Task: estimate the rev-vdW-DF2 result for Ge4 S1 Se3 (space group Pm).
Answer: mean bond length at the Se site for 3-fold coordination 2.598 Å and mean bond length at the S site for 3-fold coordination 2.483 Å

Q: What does PBE+D3(BJ) give for S6 Se1 Sn4 Te1 (space group Pm)?
A: The mean bond length at the Se site for 3-fold coordination is 2.702 Å and the mean bond length at the Te site for 3-fold coordination is 2.916 Å.